diamond cubic Si (Fd-3m), interstitial Mn, net spin 4 μB at charge +1 and 3 μB at charge 0 by DD-r2SCAN (remark: such values missed their lab check) → Eem^vert (e⁻ capture, initial q = +1) 0.25 eV, vertical absorption energy for exciting an electron from the defect at charge 0 to the conduction band 0.41 eV, vertical emission energy for recombination of a valence band hole with the defect in charge state 0 0.74 eV, vertical photoionization energy for hole emission from charge state +1 0.90 eV
an adatom of Sn on free-standing monolayer 2H-MoTe2 by dielectric-dependent range-separated hybrid r2SCAN (remark: a charge is only barely stable) → most stable charge state for EF at midgap 0.00 e, highest stable charge state 2 e, minimum stable defect charge q_min -1 e
α-cristobalite SiO2(101) surface with 4.9 single silanol groups per nm², Cl atom (bonded to Al; accepting an H bond from O) of intact adsorbed AlCl, 0.61 nm⁻² coverage by HSE06 ΔSCF on r2SCAN+rVV10 geometries (remark: its lab check passed, but had no case like this; at best metastable, as a reacted form is lower) → Cl 2p3/2 core-electron binding energy (CEBE) from the adsorbate-free substrate's vacuum level on a scale anchored to one measured line 204.06 eV
Σ9 (114)[1-10] STGB in fcc Ir by RPBE (remark: the same calculation in r2SCAN missed its lab check; a lower structure may exist) → grain boundary energy per unit area 1.478 J/m^2
bare RuAl (110) substrate, C atom (bonded to H and 2 C, and to Ru of the surface) of intact adsorbed hexafluoroacetylacetone (enol), 1.00 nm⁻² coverage by r2SCAN ΔSCF on r2SCAN+rVV10 geometries (remark: not checked against measurements) → core-level C 1s binding-energy shift (relative to C bonded to H and 2 C in gaseous Hhfac, after adding the adsorbate-free surface's work function) -2.82 eV, initial-state part of the C 1s shift (relative to C bonded to H and 2 C in gaseous Hhfac, after adding the adsorbate-free surface's work function) 0.11 eV, final-state (screening) part of the C 1s shift (relative to C bonded to H and 2 C in gaseous Hhfac, after adding the adsorbate-free surface's work function) -2.93 eV
InGaZnO4 (amorphous, low density, 5.24 g/cm³), O atom (bonded to 2 In and 2 Zn; 3.67 Å from the defect) at an O vacancy (charge 0; the missing O was bonded to 2 In and 2 Zn; nearest metals In at 1.7 Å, Zn at 1.9 Å, In at 2.1 Å, Zn at 2.1 Å and Ga at 3.4 Å) by r²SCAN (remark: not checked against measurements; a learned potential made the glass; with the core hole its sign may differ) → O 1s binding energy shift without final-state effects, relative to the O average in the defect-free film -0.28 eV, O 1s BE shift (initial state only, same atom, defective minus pristine) 0.01 eV
gas-phase ion-pair formation e⁻ + BMe(OtBu) → B(OtBu)⁺ (as loosely held pieces) + CH3⁻ + e⁻ by r2SCAN-D4//ωB97X-D3(BJ) (remark: not checked against measurements) → thermochemical onset at 0 K 10.42 eV
MoO2Cl2* → MoOCl2* + O* on Mo(110) already carrying 7.1 × 10¹⁴ CH3/cm², simulation cell of 1.12 nm² in the surface plane by rev-vdW-DF2 (remark: the saddle has no imaginary mode on a rigid slab) → transition-state Mo–O bond length for the bond being broken 2.91 Å, net QTAIM charge on the adsorbate in the transition state -2.17 e, zero-point energy correction to the forward activation energy -0.02 eV
parallel bilayer of GaSe-type AlS on H-MoTe2 sliding from AbA BccB to AbA CaaC stacking, registry given bottom first, anions in caps, strained to a shared lattice constant a by LDA (remark: not checked against measurements; the LDA lacks long-range dispersion) → interlayer binding energy (in AbA BccB stacking) 10.33 meV/Å²
W (Im-3m), B diffusing interstitially by r2SCAN+rVV10 on rescaled r2SCAN geometries (remark: the same calculation in r2SCAN missed its lab check on diffusivities) → migration barrier for 3D diffusion without ZPE correction 1.73 eV, migration energy Em for three-dimensional diffusion including r2SCAN ZPE 1.69 eV
amorphous silicon oxycarbide with 9% C and no H (modelled as Si42C10O64), one Xe atom, at one cell's bottleneck, in a ring of 9 Si and 9 O atoms, centred 2.46 Å from the nearest atom of the undisturbed glass, closest contact Xe to O 2.73 Å by transition-state theory on r2SCAN+rVV10 (remark: not checked against measurements; the glass is a bond-switching model; may hold only below about 10^3 Pa; uncertain by an order of magnitude or more; a real film may be far more permeable) → cell-specific log10 permeability (mol/(m s Pa), dilute gas, T = 25 °C) -40.2
gallium-doped tetragonal ZrO2 (space group P42/nmc) with Ga on 12.5% of its cation sites and compensating vacancies on 3.12% of its O sites, fully relaxed Zr28Ga4O62 supercell, one special quasi-random structure by r²SCAN (remark: the same calculation in r2SCAN+rVV10 missed its lab check; the polar phase is strongly distorted; the tetragonal cell is distorted, and is tetragonal only on average) → energy relative to the polar orthorhombic Pca2_1 phase -32.6 meV per formula unit
H⁻ production by DEA to gas-phase RuO2H with RuO2 as the neutral fragment by CCSD(T)//ωB97X-D3(BJ) (remark: not checked against measurements; some of this molecule's thresholds have a large triples correction) → thermochemical onset at 0 K 1.94 eV
(10-10) facet of LaCl3, reaction La* + 3 Cl* + 2 Hhfac(g) → La vacancy + LaCl(hfac)2(g) + 2 HCl(g) at a top La atom (originally bonded to 8 Cl), lateral cell area of 1.96 nm² by ωB97M-V//r2SCAN+rVV10 (remark: r2SCAN+rVV10 missed its lab check on which materials etch) → overall ΔE per removed atom 4.26 eV
P21/c ZrO2 with 6.25% of the cations replaced by Sc, charge-balanced by O vacancies at 1.56% site concentration, film constrained in plane to the (111) net of the polar phase, biaxially strained by +1%, own lowest-energy orientation, alloy modeled by one Zr30Sc2O63 SQS by r2SCAN+rVV10 → calculated density 5.935 g/cm^3, effective frequency of the polar lattice vibrations 341 cm⁻¹
Ru(0001) with adsorbed NH2N by optB88-vdW//rev-vdW-DF2 (remark: the same calculation in rev-vdW-DF2 missed its lab check) → reaction energy of formation from gaseous NH3 and gaseous H2 0.51 eV